Calculated properties

r²SCAN+rVV10 run on OH-terminated α-cristobalite SiO2(101) (4.9 single silanols/nm²), etch step (*O)3Si(OH) + HF(g) + HF(g) → (*O)2SiF(OH) + *OH + HF(g) (HF breaking the Si-O back bond, with a second HF as the proton's relay), 1.63 nm^2 surface supercell finished: Si-F distance at the transition state (a bond that the reaction forms) = 1.99 Å, F-H distance at the transition state (a bond that the reaction forms) = 1.16 Å, O-H distance at the transition state (a bond that the reaction forms) = 1.07 Å, F-H distance at the transition state (a bond that the reaction breaks, shorter of two) = 1.12 Å, F-H distance at the transition state (a bond that the reaction breaks, longer of two) = 1.35 Å, Si-O distance at the transition state (a bond that the reaction breaks) = 1.78 Å